DFT results

At the rev-vdW-DF2 level, F diffusion toward the bulk at the Mo/Si-terminated (110) face of MoSi2 in its tetragonal form (areal density 1.9 F nm⁻², inward hop from the lowest-energy on-surface site to the lowest-energy site between 2.15 and 4.3 Å deep) (remark: not checked against measurements; rough, as the saddle is mainly a motion of other atoms; the saddle leads to a state with a displaced host atom) shows a zero-point energy correction to the barrier of 0.01 eV and a frequency prefactor evaluated at 300 °C of 3.7e+11 s⁻¹.